Calculated properties

hafnium titanium nitride (HfTi₂N₃) in P2₁/m was studied in PBEsol, where its D(E) averaged from about 0.4 eV below to about 0.4 eV above E_F equals 0.379 states/eV per atom, its Hill-averaged shear modulus G_H equals 181.5 GPa, its Hill-averaged Young's modulus equals 448.4 GPa, its Poisson's ratio ν_H in the Hill approximation equals 0.235, its aggregate compressional wave velocity V_P equals 7.763 km s⁻¹ and its transverse elastic wave velocity in the polycrystal equals 4.567 km s⁻¹.
Within r2SCAN, zirconium ruthenium silicide (ZrRuSi) in Pnma is found to have a D(E) averaged from about 0.4 eV below to about 0.4 eV above E_F of 0.434 states/eV per atom.
Within AM05, zirconium niobium vanadium nitride (ZrNb₂VN₄) in P2/m (spin-unpolarized) is found to have a D(E) averaged from about 0.4 eV below to about 0.4 eV above E_F of 0.591 states/eV per atom.
Within r2SCAN, intermetallic Fe₂Ni₅Pd₅ in Pmm2 (Pmm2-ordered, unlike-pair fraction 67%) is found to have a D(E) averaged from about 0.4 eV below to about 0.4 eV above E_F of 0.772 states/eV per atom, a spin polarization ratio near the Fermi energy of -66.15 %, a largest atomic spin magnetic moment of 3.381 μ_B and a relative energy vs. the Pmmm ordering with 67% heteroatomic pairs of 3.306 meV per atom.